First-principles data

crystal, space group, case, method, surface energy [J/m²]
Ga2AlAs2Sb, I-4m2, "(100) surface, 8.4 Å film", DFT-PBE, 0.54